Formula  Space group  Case  Method  Workfunction [eV]
Ti2Nb5Mo  I4/mmm  (100) surface, 6.8 Å film  SOGGA  4.63
BaRhAg2In4  R-3m  (11-20) slab, slab thickness = 11.5 Å  r²SCAN+SOC  3.73
Ca3Zn2Ge4  C2/m  (010) slab, slab thickness = 8.4 Å  optB88-vdW  3.62
Y5Ir4In  P4/mmm  (110) surface, 7.1 Å film  r²SCAN  3.58